Re incorporated on the Hf sublattice in baddeleyite-type HfO2 (spin-polarized, total moment 0 μB at charge state +3 and 1 μB at charge state +2) was studied in DD-r²SCAN (remark: such values missed their lab check), where its vertical luminescence energy for conduction-band electron capture, initial defect charge +3 equals 4.11 eV and its vertical optical ionization energy, electron to the conduction band, initial charge state +2 equals 5.97 eV.